DFT results

We ran r²SCAN on Cd2 In1 K1 Se2 Te2 (space group Fmm2) and found that its calculated energy band gap is 1.13 eV. When H2 K2 Pd1 (space group I4/mmm) is calculated with sX-LDA, the calculated smallest valence-to-conduction band gap at the same k-point is 1.960 eV and the directional harmonic mean hole mass ⟨1/mh*⟩⁻¹ is 1.406 m_e.